{"compound": "Sb2AsPO8", "system": "sheet", "method": "r²SCAN", "remark": "doubtful", "ionization potential [eV]": 6.86}
{"compound": "trigonal ordered Hg0.25Mg0.75S0.5Se0.5", "space_group": "P3m1", "system": "(11-20) surface plane, 8.3 Å film", "method": "HSE06@PBE", "ionization potential [eV]": 6.65}
{"compound": "trigonal CuLiClBr", "space_group": "P3m1", "system": "(11-20) surface plane, 5.8 Å film", "method": "GGA-PBE", "ionization potential [eV]": 5.31}
{"compound": "tetragonal GeSc2Te4", "space_group": "I-4m2", "system": "(100) surface plane, 14.6 Å film", "method": "GGA-PBEsol", "ionization potential [eV]": 4.79}
{"compound": "monoclinic ordered Hf0.5Zr0.5O2", "space_group": "P2_1", "system": "(001) surface plane, 15.6 Å film", "method": "WC", "ionization potential [eV]": 4.25}
{"compound": "monoclinic PtSnSe4", "space_group": "C2/m", "system": "two-dimensional (2D) nanosheet, 2 layers", "method": "LDA", "ionization potential [eV]": 5.56}
{"compound": "monoclinic GaLuO3", "space_group": "C2/m", "system": "(001) surface plane, 11.9 Å film", "method": "GGA-PBEsol", "ionization potential [eV]": 6.48}
{"compound": "rhombohedral ordered In0.5Ga0.5S0.5Se0.5", "space_group": "R3m", "system": "two-dimensional (2D) nanosheet, 1 layer", "method": "PBE+D3", "remark": "doubtful", "ionization potential [eV]": 6.34}